Zr5Hg (space group P4/mmm) by HSE (remark: without LO-TO splitting) → highest zone-center phonon frequency 190 cm⁻¹
BaAg2SnO4 (space group I222) by OFR2 → volume 16 Å³ per atom
CrNi4 (space group I4/m) by LDA → formation energy 0.0 eV per atom
Be2CuGaTe4 (space group I-42m, no. 121) by LDA → lowest optical phonon at the zone centre (negative if imaginary) 75.84 cm⁻¹, mean electronic relative permittivity 9.890, long-wavelength refractive index (mean over directions) 3.145
Ba2LuSbO6 (space group Fm-3m) by r²SCAN (remark: without LO-TO splitting) → highest zone-center phonon frequency 757 cm⁻¹
AgNiCu2 (space group Pmm2) by GGA-PBEsol → volume 12 Å³ per atom
ordered In0.2Al0.8Sb (space group Cm, no. 8) by HSE (remark: without LO-TO splitting) → highest zone-center phonon frequency 323 cm⁻¹
MgSnAs2 (space group Pna21, no. 33) by HSE → lowest optical phonon at the zone centre (negative if imaginary) 49.48 cm⁻¹
LaMgNi2Ga2 (space group P-3m1, no. 164), under 3 GPa by BLYP → density of states within about 0.2 eV of the Fermi level 0.644 states/eV per atom
SnGeMnTe4 (space group Cm, no. 8) by MACE-MPA-0 (machine-learned potential) → shear modulus (Hill average) 9.94 GPa, Young's modulus (Hill average) 26.95 GPa, highest zone-centre vibration of the computed cell 173.5 cm⁻¹, energy of mixing from Sn2MnTe4 and Ge2MnTe4 in the C2/m structure 9.066 meV/atom, Poisson's ratio (Hill average) 0.356, longitudinal speed of sound in a polycrystal 2.690 km/s
HfTiNS (space group P63mc, no. 186) by MACE-MPA-0 (machine-learned potential) → formation energy -1.6 eV per atom
K2CdO2 (space group I4/mmm, no. 139) by PBEsol+D3 → formation energy -1.3 eV per atom
LaRu2Al2B (space group P4/mmm, no. 123) by r²SCAN → formation energy -0.7 eV per atom
InGa6N4Sb3 (space group Cm, no. 8) by MACE-MPA-0 (machine-learned potential) → formation energy 0.0 eV per atom
AlGe2Sb (space group I-42d, no. 122), (001) biaxial strain, ε∥ = +1.6%, ε⊥ = 0 by HISS → calculated band gap 0.9 eV
Sc2ZnIn (space group P4/mmm), +6.75% shear strain between [100] and [001] by HSE (remark: without LO-TO splitting) → highest zone-center phonon frequency 231 cm⁻¹
Ga2Sc2AlN5 (space group R3m, no. 160) by GGA-PBEsol (remark: without LO-TO splitting) → highest zone-center phonon frequency 711 cm⁻¹
Cs2K2Cd4As3P (space group Cm, no. 8) by r²SCAN → mean electron effective mass 0.04 electron masses
Na4GaI5 (space group C2/m, no. 12) by OFR2 → formation energy -1.3 eV per atom
LiYPtSn (space group F-43m, no. 216) by GGA-PBEsol → bulk modulus 105 GPa
GaAl2P2Sb (space group I-4m2, no. 119) by r²SCAN (remark: without LO-TO splitting) → highest zone-center phonon frequency 423 cm⁻¹
YAu2In (space group I4/mmm) by HISS → calculated band gap 0.0 eV
H3SBr (space group R3m, no. 160), ε_[1-100] = -3%, uniaxial by PBEsol+D4 (remark: without LO-TO splitting) → highest zone-center phonon frequency 2054 cm⁻¹
Co2AlSi2 (space group P-3m1, no. 164), (0001) biaxial strain, ε∥ = +3%, ε⊥ = 0 by HSE (remark: without LO-TO splitting) → highest zone-center phonon frequency 423 cm⁻¹
BeCuAgGeTe4 (space group I-4, no. 82) by r²SCAN → lowest optical phonon at the zone centre (negative if imaginary) 47.51 cm⁻¹
YGaOSe2 (space group P4/nmm), on the lattice of YInOSe2 by TPSS → calculated band gap 0.8 eV
SrHg2Sn2 (space group I4/mmm, no. 139) by GGA-PBEsol (remark: without LO-TO splitting) → highest zone-center phonon frequency 142 cm⁻¹
CaLa2Ga3 (space group P4/mmm, no. 123), under uniaxial strain of +2.4% in the [001] direction, other dimensions fixed by HSE (remark: without LO-TO splitting) → highest zone-center phonon frequency 168 cm⁻¹
In4Al3P6As (space group Cm, no. 8) by PET-MAD-S 1.6 (machine-learned potential) → lowest optical phonon at the zone centre (negative if imaginary) 58.04 cm⁻¹
SrPd2SnP (space group I4mm, no. 107) by PBEsol+DMFT → largest lasting moment of a d shell in the paramagnet 0.013 μB, largest instantaneous moment of a d shell 0.679 μB, mass enhancement of the quasiparticles 1.012
TiNi3Zn2 (space group P4/mmm, no. 123) by r²SCAN → density of states within about 0.2 eV of the Fermi level 0.611 states/eV per atom, Drude plasma energy (mean over directions) 4.672 eV, Drude plasma energy (in the basal plane) 4.550 eV, Drude plasma energy (along c) 4.907 eV, resistivity times mean free path, ρλ (mean over directions) 11.03 10⁻¹⁶ Ω m², resistivity times mean free path, ρλ (in the basal plane) 10.34 10⁻¹⁶ Ω m²
Ti5VNiPd (space group Pmm2, no. 25), +4.5% (100) biaxial strain by GGA-PBEsol → volume 15 Å³ per atom